Calculated properties

Task: estimate the LDA result for Si$_5$C$_4$Ge in R3m.
Answer: enthalpy of formation 0.0 eV per atom

Q: What does MACE-MPA-0 (machine-learned potential) give for W2Ta2GeSi7 in Pm?
A: The enthalpy of formation is -0.3 eV per atom.

Q: What does MACE-MPA-0 (machine-learned potential) give for yttrium tantalate in C2/m?
A: The bulk modulus K is 143 GPa.

Task: estimate the r2SCAN result for Cu$_2$ZnPbS$_4$ in Pmn2$_1$.
Answer: enthalpy of formation -0.5 eV per atom

Q: What does RPBE give for SrAl$_2$HfO$_6$ in R32 (remark: doubtful: it includes the strain energy of another functional's geometry)?
A: The enthalpy of formation is -2.7 eV per atom.

Task: estimate the PBEsol result for LiCaN in Pnma ((001) biaxial strain, ε$_∥$ = +2%, ε$_⊥$ = 0).
Answer: static dielectric constant ε$_0$ 14

Q: What does PBEsol give for Sr$_2$HfSnO$_6$ in P4/mmm (P = 2.5 GPa) (remark: doubtful)?
A: The directionally averaged hole effective mass (harmonic mean) is 1.253 m_e.

Q: What does PET-MAD-S 1.6+D3(BJ) (machine-learned potential) give for WCrS2Se2 in P3m1 (-2% biaxial strain in the (0001) plane) (remark: without LO-TO splitting)?
A: The top zone-centre optical mode is 463 1/cm.